Calculated properties

r2SCAN gives one impact of a neutral 25 eV Ne atom on bare Si(100)-p(2×2) surface with asymmetric dimers (incident along the normal, on a line that passes 1.79 Å from Si at the top and 0.84 Å from Si 1.4 Å below the top, slab at 0 K, at the moment of the greatest force on the projectile) (remark: not checked against measurements; one trajectory, not a mean) a potential energy (relative to the slab at rest and the projectile far away) of 8.48 eV.